Simulation summary

compound & symmetry & method & volume [Å³/atom] \\
\hline
Sn$_{6}$Mn & Cmcm, #63 & PET-OMat-S (machine-learned potential) & 26 \\